First-principles data

| formula | case | functional | remark | result |
|---|---|---|---|---|
| low-cristobalite SiO₂(101) with 4.9 single silanol groups per square nanometre | reaction O-Mn(EtCp)* + N2H4 → O-Mn(NHNH2)* + EtCpH (co-reactant's ligand exchange; following O-H* + Mn(EtCp)2 → O-Mn(EtCp)* + EtCpH; the grafted Mn is bonded to one O and one OH of the surface), 1.63 nm² surface cell | r²SCAN+rVV10 | - | R(H-C) in the transition-state geometry, new bond 1.26 Å; R(Mn-N) in the transition-state geometry, new bond 2.06 Å; TS bond length of the N–H bond that is cleaved 1.56 Å; TS bond length r(Mn–C), shortest of 5 bonds broken in the reaction 2.35 Å; TS bond length r(Mn–C), longest of 5 bonds broken in the reaction 3.06 Å; lower bound on the imaginary frequency of the transition state 531 cm-1 |
| hydroxylated rutile SnO2(110), with 4.7 terminal OH and 4.7 bridging OH per nm² | reaction O-H* + O-GaEt2* → (O)2GaEt* + C2H6 (later ligand exchange; following O-H* + GaEt3 → O-GaEt2* + C2H6; the grafted Ga is bonded to one O and one OH of the surface), 1.29 nm² cell | r²SCAN+rVV10 | other bonds change too; sensitive to the slab's thickness | R(H-C) in the transition-state geometry, new bond 1.37 Å; TS bond length of the O–H bond that is cleaved 1.31 Å; TS bond length of the Ga–C bond that is cleaved 2.13 Å; lower bound on the imaginary frequency of the transition state 1152 cm-1 |
| TiN(111) capped by a complete NH layer occupying the next N layer's sites | reaction N-H* + AlMe2(OiPr) → N-AlMe(OiPr)* + CH4 (first ligand exchange), 0.93 nm² surface cell | r²SCAN+rVV10 | - | R(H-C) in the transition-state geometry, new bond 1.51 Å; R(Al-N) in the transition-state geometry, new bond 1.90 Å; TS bond length of the N–H bond that is cleaved 1.31 Å; TS bond length of the Al–C bond that is cleaved 2.15 Å; lower bound on the imaginary frequency of the transition state 1369 cm-1 |
| a-InGaZnO₄ slab with a surface OH concentration of 6.9 per nm² | reaction O-InEt2* + H2O → O-InEt(OH)* + C2H6 (co-reactant's ligand exchange; following O-H* + InEt3 → O-InEt2* + C2H6; the grafted In is bonded to two O of the surface), 1.16 nm² supercell | r²SCAN+rVV10 | one patch of a glass that a learned potential made; other bonds change too | saddle-point distance R(H···C) of the bond formed in the reaction 1.37 Å; saddle-point distance R(In···O) of the bond formed in the reaction 3.11 Å; TS bond length of the scissile O-H bond 1.28 Å; TS bond length of the scissile In-C bond 2.42 Å; lower bound on the imaginary frequency of the transition state 1136 cm-1 |
| Ge(111), with one H on each top Ge atom | reaction Ge-H* + AlMe3 → Ge-AlMe2* + CH4 (ligand exchange on a hydrogen-ended surface), 1.25 nm² cell | r²SCAN+rVV10 | - | R(H-C) in the transition-state geometry, new bond 1.61 Å; R(Al-Ge) in the transition-state geometry, new bond 2.81 Å; TS bond length of the Ge–H bond that is cleaved 1.84 Å; TS bond length of the Al–C bond that is cleaved 2.09 Å; lower bound on the imaginary frequency of the transition state 958 cm-1 |
| otherwise uncovered (112̄0) surface of GaN | reaction NH3(g) + C2H5* → NH2* + C2H6(g) (exchange with a surface group; the molecule's H atom bonds to the surface group's C atom, and the rest of the molecule stays on the surface) at a surface Ga atom, H adsorbed on a neighbouring N atom, 1.14 nm² slab cell | r²SCAN+rVV10 | - | R(H-C) in the transition-state geometry, new bond 1.26 Å; TS bond length of the N–H bond that is cleaved 1.56 Å; lower bound on the imaginary frequency of the transition state 659 cm-1 |